Simulation summary

Compound & Case & Method & Remark & O 1s BE shift (initial state only) vs. mean O BE of the defect-free film [eV] & Change in the atom's initial-state O 1s binding energy on introducing the defect [eV] \\
\hline
low-density amorphous InGaZnO$_4$ (5.24 g/cm³) & O atom (bonded to 3 In and 1 Zn; 2.54 Å from the defect) at an O vacancy holding two H (charge 0; as two H on metals; the missing O was bonded to 2 In and 2 Zn; nearest metals In at 1.9 Å, In at 2.2 Å, Zn at 2.3 Å, Zn at 2.3 Å and Ga at 3.4 Å) & r2SCAN & not checked against measurements; a learned potential made the glass; with the core hole its sign may differ & -0.04 & 0.12 \\